According to GGA-PBEsol, Ti2RuMoC4 (P2/m) has a lowest zone-center optical phonon frequency (negative if imaginary) of -164.5 cm^-1.
According to r2SCAN+D3(BJ), GeGaSbSe (P3m1) has a cell volume per atom of 27.3 A^3/atom.